Compound, Symmetry, Case, Method, Remark, Result
monoclinic HfO2, "P21/c, #14", "Se_O defect, charge -1, spin 1/2, on the O site with 3 Hf at a mean 2.08 Å, about C1 symmetry", DD-PBE0 on HSE06 geometries, -, total net spin on hafnium atoms 0.67 electrons; total net spin on oxygen atoms 0.32 electrons; total net spin on selenium atoms 0.01 electrons
zircon-type HfO4Si, -, "vanadium at the Hf position, charge 0, spin 1/2, about D2d symmetry", PBEsol on HSE06 geometries, -, total net spin on hafnium atoms 0.00 electrons; total net spin on oxygen atoms 0.00 electrons; total net spin on silicon atoms 0.01 electrons; total net spin on vanadium atoms 0.99 electrons
HfO4Zr, "Pc, #7", "V_O–Y_Hf pair, polar orthorhombic phase, Hf and Zr in alternate (001) planes, charge 0, spin 1/2, on the O site with 2 Hf and 1 Zr at a mean 2.11 Å, about C1 symmetry", DD-PBE0 on HSE06 geometries, -, total net spin on hafnium atoms 0.15 electrons; total net spin on oxygen atoms 0.35 electrons; total net spin on yttrium atoms 0.19 electrons; total net spin on zirconium atoms 0.30 electrons
baddeleyite (O2Zr), -, "Mg_Zr–Hf_Zr pair, charge -1, spin 1/2, about C1 symmetry", DD-PBE0 on HSE06 geometries, this charge is never the stable one, total net spin on hafnium atoms -0.01 electrons; total net spin on magnesium atoms 0.00 electrons; total net spin on oxygen atoms 1.03 electrons; total net spin on zirconium atoms -0.02 electrons